First-principles data

At the revTPSS level, V2GeSn (space group P3m1) shows a DOS within ~0.2 eV of EF of 1.055 states/eV per atom and an avg. Fermi velocity vF of 3.102 10⁵ m/s.
At the GGA-PBE level, SnSi3Ge4 (space group Amm2) shows a volume of 23.8 Å³/atom.
At the PBE+D3(BJ) level, WMoS3Se (space group P3m1) (uniaxially strained by -3% along [0001]) (remark: without LO-TO splitting) shows a highest Γ-point phonon frequency of 464 1/cm.
According to GGA-PBEsol, LiGaAsCl (space group I212121) (-2% biaxial strain in the (010) plane) has a strain energy per atom of 2.711 meV/atom and an average in-plane stress (σxx + σyy)/2 (tensile > 0) of -0.959 GPa.
At the GGA-PBEsol level, ZrTaSe2Te2 (space group P2/m) shows a formation energy per atom of -0.82 eV/atom.
At the PET-MAD-S 1.6 (machine-learned potential) level, Cr4GaAlC2 (space group P-6m2) (-1% (0001) biaxial strain) shows a strain energy per atom of 3.068 meV/atom and an average in-plane stress (σxx + σyy)/2 (tensile > 0) of -4.477 GPa.
At the GGA-PBEsol level, BaAl2ZrO6 (space group P21/m) (P = 1.5 GPa) shows a volume of 13.6 Å³/atom.
At the GGA-PBEsol level, IrAgGa6 (space group P-6m2) (P = 4 GPa) shows a cell length a of 4.379 Å, a lattice parameter c of 7.958 Å, a mass density of 9.027 g/cc, a mean distance to the closest neighbouring atom of 2.563 Å, a shortest Ir–neighbor distance in the first coordination shell of 2.528 Å and a largest Ir–ligand distance in the first coordination shell of 2.853 Å.